Compound, Symmetry, Method, Heat of formation [eV atom⁻¹]
CoPd5, Cmmm, PET-OMat-S (machine-learned potential), 0.01